DFT results

- otherwise saturated H/Si(001)-(2×1) surface, reaction SiF4(g) → SiF3* + F* (dissociative adsorption) at the two atoms of one dimer (bare Si and bare Si), 2.36 nm² cell: RPBE//r2SCAN+rVV10 (remark: not checked against measurements) E_ads before reaction (negative = bound) 0.17 eV, energy change on forming the product from the separated reactants -1.47 eV